DFT results

- GeSi5 in P-3m1, Cu_i^{×} defect, 48-atom simulation cell: PBE+D2 (remark: doubtful: the moment doesn't fit the electron count, so bands are partly filled on this k-mesh) theoretical gap between filled and empty levels 0.000 eV
- ordered Sn0.25Ge0.125Si0.625 in Cm, Si_i^{×} defect, vs. pure elements, 32 atoms/cell: PW91 (remark: doubtful: it includes the strain energy of another functional's geometry) formation energy 2.51 eV
- (10-10)-oriented CaCdPb surface in P-62m, 20.0 Å thin film: PBEsol mean distance to the nearest neighbour 3.065 Å, distance between the film's outermost nuclei 18.69 Å, shortest distance between two atoms 2.936 Å
- BrIPb in R3m, isolated sheet, 1-layer slab: rev-vdW-DF2 (remark: doubtful) electron affinity 4.02 eV